Calculations on the post-reaction complex of the abstraction TiBr4 + SiCl3 → TiBr3 + SiBrCl3 in the gas phase (multiplicity = 2) with PBE0-D3(BJ)//ωB97X-D3(BJ) (remark: not checked against measurements) yield a ΔH_298 with respect to the isolated reactants of -106.1 kJ mol⁻¹.
Calculations on an intermediate in the gas-phase oxidative addition of SiH2Cl2 to Ru(CH2CHCHCH2)(CO)2 to give RuH(CH2CHCHCH2)(SiHCl2)(CO)2 (S = 0, new bonds formed and old bonds not yet broken) with PW6B95-D3(BJ)//ωB97X-D3(BJ) (remark: not checked against measurements) yield a ΔH_298 with respect to the isolated reactants of -126.0 kJ mol⁻¹.
With r2SCAN-D4//ωB97X-D3(BJ), we obtain for the reactant complex of the gas-phase ligand exchange Al(CH3CH(CH3)O)(CH3)2 + AlH3 → AlH(CH3)2 + AlH2(CH3CH(CH3)O) (spin multiplicity 1) (remark: not checked against measurements) a ΔH_298 with respect to the isolated reactants of -117.8 kJ mol⁻¹.
With PBE0-D3(BJ)//ωB97X-D3(BJ), we obtain for the encounter complex for gas-phase conversion of RhF6 and BH3 into RhHF5 and BH2F by ligand exchange (quartet electronic state) (remark: not checked against measurements) a ΔH_298 with respect to the isolated reactants of -208.2 kJ mol⁻¹.
Calculations on the complex between the products Rh(CH2CHCH2)2I and CH3CHCH2 of the gas-phase Rh(CH2CHCH2)3 + HI protolysis (spin multiplicity 1) with PW6B95-D3(BJ)//ωB97X-D3(BJ) (remark: not checked against measurements) yield a ΔH_298 with respect to the isolated reactants of -135.8 kJ mol⁻¹.
With PW6B95-D3(BJ)//ωB97X-D3(BJ), we obtain for the reactant complex of the gas-phase oxidative addition IrCp + SiH2Cl2 → IrH(SiHCl2)Cp (on the triplet surface) (remark: not checked against measurements; strong spin-orbit coupling is left out) a ΔH_298 with respect to the isolated reactants of -115.4 kJ mol⁻¹.
Calculations on an intermediate on the gas-phase potential energy surface for IrCl(CO)3 + Si2H6 → Ir(SiH3)(CO)3 + SiH3Cl (singlet, whose only reacting bonds are the old Ir-Cl and the new Ir-Si, off the path) with PBE0-D3(BJ)//ωB97X-D3(BJ) (remark: not checked against measurements) yield a ΔH_298 with respect to the isolated reactants of -96.3 kJ mol⁻¹.
Calculations on the product complex of the gas-phase reaction Si(OCH3)3(CH2CH2CH3) + Si(O)(OSiH3)3 → Si(OCH3)3(CH2CH2CH2) + Si(OH)(OSiH3)3 (doublet; second reactant: a molecular model of a non-bridging oxygen, which is an Si-O radical; surface modeled: silica) with r2SCAN-D4//ωB97X-D3(BJ) (remark: not checked against measurements) yield a ΔH_298 with respect to the isolated reactants of -140.9 kJ mol⁻¹.
With PBE0-D3(BJ)//ωB97X-D3(BJ), we obtain for the post-reaction complex of the abstraction WF6 + SiCl3 → WF5 + SiCl3F in the gas phase (multiplicity = 2) (remark: not checked against measurements; strong spin-orbit coupling is left out) a ΔH_298 with respect to the isolated reactants of -159.0 kJ mol⁻¹.
With r2SCAN-D4//ωB97X-D3(BJ), we obtain for the complex of Pt(CH3)Cl(CO)2 with Al(CH3)2Cl formed when PtCl2(CO)2 and Al(CH3)3 exchange ligands in the gas phase (spin multiplicity 1) (remark: not checked against measurements) a ΔH_298 with respect to the isolated reactants of -175.2 kJ mol⁻¹.
Calculations on an intermediate of the gas-phase reaction Zr(N(CH3)2)4 + cyclo[OSiH2OSiH2] → Zr(OSiH2OSiH2N(CH3)2)(N(CH3)2)3 (singlet, with both the old and the new bonds; second reactant: a molecular model of a siloxane ring of two Si; surface modeled: silica) with ωB97M-V//ωB97X-D3(BJ) (remark: not checked against measurements) yield a ΔH_298 with respect to the isolated reactants of -132.1 kJ mol⁻¹.
With ωB97M-V//ωB97X-D3(BJ), we obtain for the reactant complex of the gas-phase reaction Al(CH3CH(CH3)O)(CH3)2 + Si(O)(OSiH3)3 → Al(CH3CH(CH3)O)(CH2)(CH3) + Si(OH)(OSiH3)3 (doublet; second reactant: a molecular model of a non-bridging oxygen, which is an Si-O radical; surface modeled: silica) (remark: not checked against measurements) a ΔH_298 with respect to the isolated reactants of -280.1 kJ mol⁻¹.
Calculations on the reactant complex of the gas-phase reaction HfCp2Cl2 + SiH3OH → Hf(OSiH3)Cp2Cl + HCl (singlet; second reactant: a molecular model of a lone silanol, in its smallest model; surface modeled: silica) with ωB97M-V//ωB97X-D3(BJ) (remark: not checked against measurements) yield a ΔH_298 with respect to the isolated reactants of -28.4 kJ mol⁻¹.
With PW6B95-D3(BJ)//ωB97X-D3(BJ), we obtain for the product complex of the gas-phase abstraction VOCl3 + H → VOCl2 + HCl (doublet) (remark: not checked against measurements) a ΔH_298 with respect to the isolated reactants of -180.5 kJ mol⁻¹.
Calculations on the product complex of the gas-phase ligand exchange Pt(MeCp)(CH3)3 + AlH3 → PtH(CH3)3 + AlH2(MeCp) (singlet) with PBE0-D3(BJ)//ωB97X-D3(BJ) (remark: not checked against measurements) yield a ΔH_298 with respect to the isolated reactants of -148.9 kJ mol⁻¹.
With r2SCAN-D4//ωB97X-D3(BJ), we obtain for the reactant complex of the gas-phase oxidative addition Ru(tmm)(CO)2 + SiH2Cl2 → RuH(SiHCl2)(tmm)(CO)2 (singlet; tmm: trimethylenemethane) (remark: not checked against measurements) a ΔH_298 with respect to the isolated reactants of -62.8 kJ mol⁻¹.